{"compound": "LiPdBi", "space_group": "I4mm", "method": "r2SCAN+rVV10", "volumetric mass density [g/cm3]": 9.73, "energy relative to competing phases [meV per atom]": 54, "energy of cohesion [eV/atom]": 3.28, "electronic density of states at the Fermi level N(EF) [per eV per atom]": 0.35}
{"compound": "SrPa2Pt3P3", "space_group": "P-6m2", "method": "DFT-LDA", "R(58.4 nm) from TDDFT [%]": 6.4, "R(30.4 nm) from TDDFT [%]": 1.69, "1/α at 58.4 nm (TDDFT) [nm]": 11.0, "1/α at 30.4 nm (TDDFT) [nm]": 17.9}
{"compound": "BaPd2Sn2", "space_group": "P4/nmm", "method": "r2SCAN meta-GGA", "spectral width of the hyperbolic region [eV]": 0.00, "chroma in the L*a*b* color space": 25, "CIE L*": 83, "CIELAB red–green component": -3, "CIE b*": 24, "minimum plasma frequency over polarization directions [eV]": 3.04}
{"compound": "Pd2BiTe", "space_group": "P-6m2", "method": "r2SCAN+rVV10", "net magnetization [μB/atom]": 0.00}
{"compound": "Re4Pt3", "space_group": "P4/mmm", "method": "r2SCAN meta-GGA", "volume [Å3/atom]": 16.0}
{"compound": "Be4WO7", "space_group": "F-43m", "method": "HSE06 hybrid DFT", "calculated Eg [eV]": 4.06}
{"compound": "PdGa2", "space_group": "Fm-3m", "method": "r2SCAN meta-GGA", "volume [Å3/atom]": 17.3}
{"compound": "ordered ScBr1.5Cl1.5", "space_group": "R3", "method": "r2SCAN+D4", "volume [Å3/atom]": 28.5}